DFT results

La2HFCl4 in C2/m by rVV10 => cell volume per atom 23.4 Å³ per atom
MnFe₃ in P6₃/mmc, #194 by DFT-PBEsol (remark: doubtful) => cell volume per atom 10.0 Å³ per atom
Pt₄NiCu₄ in I4/mmm, #139 by EAM (force field) => cell volume per atom 12.5 Å³ per atom
Al₂B₃As₃Sb₂ in Imm2, #44 by DFT (r2SCAN) => cell volume per atom 19.2 Å³ per atom
VCd₃Ga₃ in R3̄m, #166 by GAM => cell volume per atom 19.9 Å³ per atom
NbMoW₄CN₅ in Pm, #6 by DFT-PBEsol => cell volume per atom 10.2 Å³ per atom
In3Ga3P2As4 in Pm by PET-OMat-S (machine-learned potential) => cell volume per atom 25.6 Å³ per atom
CuAg₂Ni₃O₆ in C2/m, #12 by DFT-PBEsol (remark: doubtful: it relaxed to a cell whose proportions differ from the given one's by over 8%) => cell volume per atom 10.8 Å³ per atom
Ba2Mn3As2O2 in I4/mmm by DFT (r2SCAN) (remark: not the ground state; doubtful: it relaxed to a cell whose proportions differ from the given one's by over 8%) => cell volume per atom 20.1 Å³ per atom
Ti₂Nb₃Ru₅ in C2/m, #12 by DFT (r2SCAN) => cell volume per atom 15.2 Å³ per atom
Sc2PAsO8 in Cmmm by hybrid DFT (HSE06) => cell volume per atom 10.0 Å³ per atom
Co₂RhPd₁₂ in C2/m, #12 by DFT (r2SCAN) => cell volume per atom 14.4 Å³ per atom